With r2SCAN+rVV10 with HSE06 band edges, we obtain for the Cu(110) (Fm-3m)/SrY2O4(101) (Pnma) interface, coincidence cell 3 (remark: this method failed a lab check: a barrier's change between two metals on one substrate) an n-type Schottky barrier height of 1.56 eV and a p-type Schottky barrier height of 3.74 eV.

Calculations on AlGaAs2(001) covered by Zr5Si3 with r2SCAN with HSE06 band edges (remark: this method failed a lab check: a barrier's change between two contacts on one III–V crystal; this method failed a lab check: a barrier's change between two nitrides or other such compounds on Si or Ge) yield an n-type Schottky barrier height of 0.959 eV and a p-type Schottky barrier height of 0.780 eV.